Computed values

## HfTaNbC3 in #107, (110) face, 6.7 Å thick film
DFT (r2SCAN) results
⟨dNN⟩: 2.180 angstrom
geometric slab thickness excluding atomic radii: 4.614 angstrom
separation of the closest pair of atoms: 2.079 angstrom

## Ti3CN2 in #164
DFT (r2SCAN) results
a: 3.020 angstrom
lattice constant c: 7.397 angstrom

## L10 MnGa in P4/mmm
DFT-PBE results
cell volume per atom: 13.5 Å³/atom

## CdCuSe2 in R3m, (11-20) surface, 8.0 Å film
DFT-PBEsol results
γ_surf: 0.36 J/m2

## CdZn2S3 in #156, neutral Cd vacancy (site 1 of 2), 36-atom simulation cell
DFT-PBE results
average displacement of first-nearest-neighbor atoms away from the defect site: -0.184 angstrom
largest displacement of a host atom: 0.235 angstrom

## WNbTe4, neutral Nb vacancy in a sheet, 36-atom simulation cell
DFT (r2SCAN) results
vacuum work function: 4.80 eV

## rhombohedral diantimony tritelluride in #166, neutral Sb vacancy, supercell size: 35 atoms, chemical potential limit: Sb-rich
MACE-MPA-0+D3(BJ) (machine-learned potential) results
ΔEf: 0.94 eV

## CoCuAl2 in P4/mmm, neutral Cu-on-Co antisite, 32-atom cell, from the pure elements
SevenNet-l3i5 (machine-learned potential) results
remark: doubtful: it relaxed to a cell whose proportions differ from the given one's by over 8%
ΔEf: 0.88 eV

## ordered Ga0.5Al0.5 in #39, substitutional Pb impurity at the Ga site, 1-in-16 replacement
DFT-PBE results
DOS within ~0.4 eV of EF: 0.277 states/eV per atom

## Cd2HgSTe2 in #156, substitutional Br impurity at the Te site (next to 1 Cd and 3 Hg), 1-in-8 replacement
DFT (r2SCAN) results
substitution energy: 0.00 eV

## VHf2NbC4 in #47, substitutional N impurity at the C site (next to 4 Hf and 2 V), 6.25% N doping
DFT (r2SCAN) results
a: 3.171 angstrom
lattice constant b: 4.499 angstrom
lattice constant c: 6.332 angstrom
average distance from the dopant site to its 6 nearest neighbors: 2.276 angstrom
relative variation of the volume per atom: -0.250 %

## BeZnGe2As2P2 in #5
DFT (LDA) results
harmonic average of the effective mass of holes over crystal directions: 0.184 m0

## Si6C5Ge in P31m
DFT (r2SCAN) results
a: 5.556 angstrom
lattice constant c: 5.276 angstrom

## A15 trichromium silicide
DFT (LDA) results
remark: doubtful: it includes the strain energy of another functional's geometry
E_form: -0.39 eV per atom
experiment: formation enthalpy = -30 kcal/mol (298 K)

## WGeSi in #107, (110) face, 9.3 Å thick film
DFT-PBE results
vacuum work function: 4.37 eV

## B3 magnesium monoxide, neutral O vacancy, 32-atom simulation cell
PBE+D3(BJ) results
calculated largest gap near EF: 2.314 eV
calculated occupied-unoccupied gap: 2.314 eV
experiment: undoped MgO (NaCl type, Fm-3m): band gap = 8.0 eV

## Ta4C3 in #160
PBE+rVV10L results
DOS within ~0.4 eV of EF: 0.299 states/eV per atom

## Sn2Ge7Si3 in #156
DFT (r2SCAN) results
calculated occupied-unoccupied gap: 0.154 eV

## phenacite-type trigermanium tetranitride, (0001) face, 7.7 Å thick film
PBE0@PBE results
valence band maximum below the vacuum level: 7.17 eV

## CoNi3Si8 in Pm-3m, Zn substituting for Ni, 1 in 6
PET-OMat-S (machine-learned potential) results
substitution energy: 3.00 eV

## TiTa4VC4 in #12
DFT-PBE results
DOS within ~0.4 eV of EF: 0.286 states/eV per atom

## MgZn5O6 in #5
MACE-MPA-0 (machine-learned potential) results
compression modulus: 127 GPa

## sulvanite-type copper tantalum sulfide, substitutional Se impurity at the S site, 1-in-16 replacement
DFT-PBE results
a: 5.577 angstrom
average distance from the dopant site to its 4 nearest neighbors: 2.487 angstrom
relative variation of the volume per atom: 0.560 %

## TiNbRu2 in Fm-3m, neutral Ti-on-Nb antisite, 32-atom cell
DFT-PBEsol results
average displacement of first-nearest-neighbor atoms away from the defect site: -0.024 angstrom
largest displacement of a host atom: 0.024 angstrom

## Ba2ZrPbO6 in P4/mmm
hybrid DFT (HSE06) results
calculated E_gap: 1.53 eV

## VNb2CN2 in #187, substitutional Mo impurity at the vanadium site, 1-in-4 replacement
DFT (r2SCAN) results
substitution energy: 0.64 eV

## FeNiB2 in #31, (100) face, 6.1 Å thick film
PET-OMat-S (machine-learned potential) results
γ_surf: 2.80 J/m2

## ordered HfS0.5SeTe0.5 in #6, 2D form, 1-layer slab
r2SCAN+D3(BJ) results
valence band maximum below the vacuum level: 5.23 eV

## rubidium fluoroborate in #63, substitutional Zn impurity at the B site, 1-in-6 replacement
DFT-PBEsol results
net spin magnetization integrated over the cell: 1 μ_B
highest spin magnetic moment among all atomic sites: 0.256 μ_B

## NaS2 in I-42d, neutral Na vacancy (6-fold site), 24-atom cell
DFT-PBE results
net spin magnetization integrated over the cell: 0.924 μ_B
highest spin magnetic moment among all atomic sites: 0.092 μ_B

## anatase-type tin(IV) oxide in #141, (100) face, 6.0 Å thick film
HSE06@PBE results
valence band maximum below the vacuum level: 7.90 eV
experiment: SnO2 (P42/mnm): ionisation energy = 7.9 eV

## ordered PdGe0.5Si0.5 in #31
DFT-PBE results
E_form: -0.49 eV per atom